First-principles data

crystal & space group & case & method & density of electronic states g(E) within roughly 0.4 eV on either side of the Fermi level [states/eV per atom] \\
\hline
La₈AsP₃Te₄ & R3̄m & neutral La vacancy (V_{La}) (next to 3 P and 3 Te), supercell of 32 atoms & r2SCAN & 0.360 \\